DFT results

With HSE12s, we obtain for the (11-20) surface of NiAs-type MgTe (P63/mmc) (8.4 Å film) a calculated E$_{gap}$ of 2.5 eV. In experiments on bulk MgTe (phase not stated), the band gap is 3.5 eV (approximate value).
Calculations on Zr$_{5}$MoRh$_{4}$(110) (#123) (4.7 Å film) with GGA-PBEsol yield an E$_{vac}$ − E$_{F}$ of 3.9 eV.
With r²SCAN+SOC, we obtain for Sr$_{2}$Sb$_{2}$Te(100) (#139) (4.3 Å film) a VBM depth below vacuum of 3.8 eV.
With PBEsol+DMFT, we obtain for a $\mathrm{Mn_{Ti}}$ center (site 1 of 2) in Zr$_{2}$Ti$_{4}$NbN$_{7}$ (#71) (25% Mn) a largest lasting magnetic moment of any d shell in the paramagnetic regime of 4.514 μB and a largest unscreened (instantaneous) d-shell local moment of 4.573 μB.
Calculations on Hf$_{2}$Zr$_{7}$ (#189) with PET-OMat-S (machine-learned potential) yield a K$_{0}$ of 91 GPa.
Calculations on the (100) surface of Hg4ZnS5 (I-4m2) (4.1 Å film) with HSE yield an electron affinity (EA) of 3.8 eV.
With rVV10, we obtain for a neutral $\mathrm{V_{Se}}$ center (site 1 of 3) in Ga$_{8}$Se$_{3}$S$_{5}$ (#1) (32-atom cell) a calculated widest gap in the density of states around E$_{F}$ of 0.412 eV and a calculated HOMO-LUMO energy gap ΔE$_{HL}$ of 0.412 eV.
Calculations on CoCu$_{4}$Al$_{5}$(010) (#12) (8.0 Å film) with HISS yield an E$_{vac}$ − E$_{F}$ of 4.8 eV.
Calculations on a neutral $\mathrm{Nb_{Sc}}$ center (site 2 of 2) in Sc$_{3}$TaNb$_{2}$C$_{6}$ (#12) (36-atom cell) with DFT-LDA yield an electronic density of states near the Fermi level (within about 0.4 eV) of 0.203 states/eV per atom.
With GGA-PBEsol, we obtain for Ba$_{2}$AuP(11-20) (#166) (18.5 Å film) a calculated E$_{gap}$ of 0.4 eV.
With r²SCAN+D3(BJ), we obtain for a neutral $\mathrm{V_{Ti}}$ center (site 2 of 2) in MgZrTiO$_{5}$ (#8) (48-atom cell, from the pure elements) (remark: doubtful: it includes the strain energy of another functional's geometry) a formation energy E$_{f}$ of 13.3 eV.
Calculations on La$_{4}$SbSe$_{2}$S (#69) with r²SCAN yield an E$_{f}$ of -2.1 eV per atom.
With r²SCAN, we obtain for perovskite rubidium copper trifluoride(100) (#140) (5.9 Å film) a mean distance to the closest neighbouring atom of 2.031 Å, a film thickness measured between the outermost atomic centers of 5.287 Å and a separation of the closest pair of atoms of 1.808 Å.
Calculations on a $\mathrm{As_{S}}$ center (4-fold site) in BiSbOS$_{2}$ (#67) (1 in 12) with HSE06+D3(BJ) yield a calculated HOMO-LUMO energy gap ΔE$_{HL}$ of 0.000 eV.
With optPBE-vdW, we obtain for a neutral $\mathrm{V_{Te}}$ center (site 5 of 6) in SnGe$_{6}$STe$_{6}$ (#8) (42-atom cell, from the pure elements) (remark: doubtful: it includes the strain energy of another functional's geometry) a formation energy E$_{f}$ of 1.9 eV.
With r²SCAN, we obtain for Co substituting for Mn in La2MnAuN (P4/mmm) (25% Co) (remark: doubtful) an electronic density of states near the Fermi level (within about 0.4 eV) of 0.666 states/eV per atom, a near-E$_{F}$ spin polarization of -1.94 %, a net spin magnetisation per cell of 8.055 μB and a maximum site-projected spin moment of 3.321 μB.